{"formula": "SiCl₄* on Ni/Si-terminated NiSi(111) precovered with 6.9 CO/nm²", "case": "1.16 nm² cell", "xc": "rev-vdW-DF2", "remark": "the surface itself rearranges", "adsorbate net charge from Bader charge analysis [e]": 0.02, "change in work function due to adsorption [eV]": -0.23, "highest unscaled harmonic adsorbate frequency ω_max [1/cm]": 602}
{"formula": "Al(N(CH3)2)3 adsorbed on Al/Ni-terminated NiAl(110) precovered with 2.4 acac per nm²", "case": "1.64 nm² cell, acac: acetylacetonate", "xc": "rev-vdW-DF2", "adsorbate net charge from Bader charge analysis [e]": -0.37, "change in work function due to adsorption [eV]": -0.13, "highest unscaled harmonic adsorbate frequency ω_max [1/cm]": 3079}